First-principles data

With PBEsol, we obtain for the (110) surface of La5Au (P4/mmm) (7.9 Å film) a theoretical band gap of 0.00 eV.